DFT results

MACE-MPA-0 (machine-learned potential) predicts that monoclinic Sc₅SbSe₄Te₅ (space group Cm, monoclinic) has a lowest optical phonon at the zone centre (negative if imaginary) of 46.49 cm⁻¹.
DFT-PBEsol predicts that NaCuCdTe2 (space group P-4m2) has a lowest optical phonon at the zone centre (negative if imaginary) of 38.65 cm⁻¹.
WC gives wurtzite AlP (space group P6₃mc, hexagonal) (biaxially strained by -3.6% in the (112̄0) plane) a lowest optical phonon at the zone centre (negative if imaginary) of 86.09 cm⁻¹.
vdW-DF-cx predicts that CaCl2-type CaBr₂ (space group Pnnm, orthorhombic) (biaxially strained by -2.4% in the (100) plane) has a lowest optical phonon at the zone centre (negative if imaginary) of 31.93 cm⁻¹.
DFT-PBEsol gives orthorhombic ordered ZnS₀.₅Se₀.₅ (space group Pmn2₁, orthorhombic) a lowest optical phonon at the zone centre (negative if imaginary) of 48.60 cm⁻¹, a mean electronic relative permittivity of 6.621 and a long-wavelength refractive index (mean over directions) of 2.573.
DFT-PBE gives NiAs-type MoN (space group P63/mmc) a lowest optical phonon at the zone centre (negative if imaginary) of 126.9 cm⁻¹.
EAM (force field) gives orthorhombic Co₄Ni₃Cu (space group Pmmm, orthorhombic) a lowest optical phonon at the zone centre (negative if imaginary) of 146.4 cm⁻¹.
PET-OMat-S (machine-learned potential) gives zinc blende BP (space group F4̄3m, cubic) (biaxially strained by +1.5% in the (001) plane) a lowest optical phonon at the zone centre (negative if imaginary) of 781.3 cm⁻¹.